First-principles data

DFT-HSE06 gives the (001) facet of MoCoNi₂ [Cmcm] (slab thickness = 6.2 Å) a theoretical band gap of 0.0 eV.